DFT results

compound	symmetry	case	method	remark	result
Ir3In6Te	Fmm2	-	DFT (r2SCAN)	-	shear modulus 49 GPa; Young's modulus 128 GPa
Al5O6(AsO4)	Pmn21, No. 31	neutral O-site vacancy (V_O)	DFT (r2SCAN)	-	change of the net moment by a vacancy 0.00 μB
HfMoCo2Si2	Cmc21	-	hybrid DFT (HSE06)	-	computed band gap 0.00 eV
Lu20Pa3HfZrAl15C32	P1, No. 1	(001) slab	DFT (r2SCAN)	-	adsorption energy of whole CH4 in r2SCAN -0.29 eV
double perovskite Sr2CoUO6	-	-	r2SCAN+U	-	formation energy -2.95 eV/atom
Cu3TaTe4	P-43m	-	r2SCAN+rVV10	-	volume 25.7 Å³/atom
kyawthuite (BiSbO4)	C2/c, No. 15	(100) slab, slab: large	the study of adsorption in HSE06+D4 (starting from r2SCAN's structures)	-	adsorption energy of H2O by HSE06+D4 -0.83 eV
CrB6O12	R-3, No. 148	-	hybrid DFT (HSE06)	-	computed least direct gap 2.49 eV
Cs3Ga3Te2S4	C2/c, No. 15	(11-1) slab	DFT (r2SCAN)	-	surface energy 0.17 J/m2
CsTaS3	P21, No. 4	-	r2SCAN+rVV10	-	net magnetic moment 0.00 μB/atom
NiIr2O6	P321, No. 150	(11-21) slab	DFT (r2SCAN)	-	surface energy 1.61 J/m2
AlWO3(OH)3	P63, No. 173	scheme: MBD-FI, parts: layers	HSE06 without dispersion (on r2SCAN+rVV10's structures)	-	exfoliation energy in HSE06 without a dispersion term 44.1 meV/Å²
cubic antiperovskite Sr3GeO	-	face: (0 0 1)	r2SCAN+rVV10	-	surface energy of the lowest termination of (001) 0.81 J/m²; work function of the lowest termination of (001) 2.75 eV
PdPtSe2	P21/c, No. 14	-	hybrid DFT (HSE06)	-	computed least direct gap 1.18 eV
pyrochlore Cd2Ta2O7	-	-	the study of doping limits (r2SCAN, against HSE06's band edges)	-	p-type doping limit above the valence-band top 1.60 eV; n-type doping limit below the conduction-band bottom -0.13 eV
ZnGeO3	P3112, No. 151	-	DFT (r2SCAN)	-	net magnetic moment 0.00 μB/atom
Ni6GaO8	Fm-3m, No. 225	-	DFT (r2SCAN)	-	density 5.42 g/cm³; energy above competing phases 134 meV/atom; cohesive energy 4.76 eV/atom; states at Fermi level 0.47 per eV per atom
Na2Zn7Sn2As8	P-4m2, No. 115	-	r2SCAN+rVV10	-	volume 22.0 Å³/atom
SnSe2	I-42d	-	r2SCAN+rVV10	-	shear modulus 11 GPa; Young's modulus 28 GPa
Ba8Bi2O11	P-1, No. 2	-	DFT (r2SCAN)	-	formation energy -2.44 eV/atom
KTbS2	R-3m, No. 166	-	hybrid DFT (HSE06)	4f levels left out	computed band gap 3.23 eV
ZnBeTe2	Cmmm	-	DFT (r2SCAN)	-	net magnetic moment 0.00 μB/atom
wolframite-type MgWO4	-	-	r2SCAN+U	-	shear modulus 70 GPa; Young's modulus 182 GPa
BeNiAl3BO8	Pmc21	(010) surface	r2SCAN+U	-	surface energy 2.10 J/m2